Calculated properties

Al8Mo3 in C2/m, Li at the Al position (LiAl) (site 4 of 4), 1 out of 24 by PET-OMat-S (machine-learned potential) → substitution energy 0.7 eV
GaInN7Sc5 in R3m, Ti at the Sc position (TiSc) (site 3 of 5), with 20% titanium by mBEEF (remark: doubtful) → net spin moment of the cell 0.156 μB, largest spin moment on one atom 0.110 μB